Computed values

1. InAg₂GeSe₄ [Pmn2₁, no. 31]: r2SCAN+rVV10 electrons per atom (filled shells, Ag 4d) 9.8, band centre from the Fermi level (filled shells, Ag 4d) -4.02 eV, electrons per atom (filled shells, In 5s) 1.1, band centre from the Fermi level (filled shells, In 5s) -6.44 eV, electrons per atom (filled shells, In 5p) 1.6, electrons per atom (filled shells, Ge 4s) 1.5
2. Hf₄Pd₃SrO₁₂ [Im3̄, no. 204]: r2SCAN meta-GGA electrons per atom (filled shells, Pd 4d) 8.6, band centre from the valence band top (filled shells, Pd 4d) -1.75 eV, electrons per atom (filled shells, Hf 5d) 1.7, band centre from the valence band top (filled shells, Hf 5d) -4.49 eV, electrons per atom (filled shells, O 2p) 5.0, band centre from the valence band top (filled shells, O 2p) -3.66 eV
3. Al₂In₄Ba₃ [C2/m, no. 12]: r2SCAN meta-GGA electrons per atom (filled shells, Al 3p) 2.5, band centre from the Fermi level (filled shells, Al 3p) -1.82 eV
4. Ni₂CaSr₃ [C2/m, no. 12]: r2SCAN+rVV10 electrons per atom (filled shells, Ni 3d) 9.1, band centre from the Fermi level (filled shells, Ni 3d) -1.68 eV